At the DFT (r2SCAN) level, Zr₂AgIn (I4/mmm, no. 139) shows a volume of 21 Å³ per atom.